Na₃LiCr₂O₆ (sodium lithium chromium oxide) [C2/m, monoclinic] was studied in PBE+U, where its unit-cell parameter a equals 5.249 Å, its cell parameter along the b axis equals 8.870 Å, its length of lattice vector c equals 5.642 Å and its cell angle beta (conventional cell) equals 108.4 °.